Computed values

We ran PBEsol on Sr2LaInTe4 in P2/m and found that its K0 is 36 GPa.
When Rb2CdZnF6 in Fm-3m is calculated with PBEsol, the K0 is 72 GPa.
When hexagonal Ta4InC2As in #187 is calculated with PET-OMat-S (machine-learned potential), the K0 is 180 GPa.
We ran PBEsol on In2PbC in P63/mmc and found that its K0 is 67 GPa.
We ran MACE-MPA-0 (machine-learned potential) on cubic Cr-Fe compound CrFe3 in #221 and found that its K0 is 103 GPa.
When tetragonal Ru-Ni-Al compound RuNiAl2 in #123 is calculated with HSE06, the K0 is 193 GPa.
We ran SevenNet-0 (machine-learned potential) on monoclinic TlSeO2F in #11 and found that its K0 is 10 GPa.
When orthorhombic hafnium boride Hf2B3 in #63 is calculated with PET-OMat-S (machine-learned potential), the K0 is 217 GPa.